Computed values

* monoclinic Zn3Te2Se [No. 9]: r²SCAN and r²SCAN+rVV10 electronic dielectric constant 7.43, ionic contribution to the dielectric constant 2.72, refractive index (RI) 2.73, birefringence Δn 0.006, reflectance in the transparent region below the gap 0.215, optical polarizability 25.5 Å³ per formula unit